Simulation summary

crystal & symmetry & method & calculated band-gap energy [eV] \\
\hline
Lu$_{6}$WO$_{12}$ & R-3 & DFT-HSE06 & 4.5 \\
ordered LiGa$_{0.8}$Al$_{2.2}$O$_{2}$N$_{2}$ & Pmc2$_{1}$ & DFT-HSE06 & 4.0 \\